AgCu [R-3m]; PET-OMAD-S (machine-learned potential) (remark: without LO-TO splitting); highest Γ-point phonon frequency 221 cm-1
NbAuPd [Cmme]; PBEsol (remark: doubtful: it relaxed to a cell whose proportions differ from the given one's by over 8%); lowest optical phonon frequency at Γ (imaginary shown as negative) 53.68 cm-1
BSiAsN4 [R3]; PET-OMat-S (machine-learned potential); Voigt–Reuss–Hill shear modulus 75.44 GPa; E_Hill 198.5 GPa; C11 368.9 GPa; C12 96.05 GPa; C13 96.56 GPa; C33 303.9 GPa
Al3GaS2Se4 [Cm]; r2SCAN; ρ_calc 3.212 g cm⁻³; length of lattice vector a 13.23 Å; b 6.980 Å; length of lattice vector c 6.997 Å; lattice angle β of the conventional cell 121.9 degrees; avg. distance from Ga to its 4 NNs 2.398 Å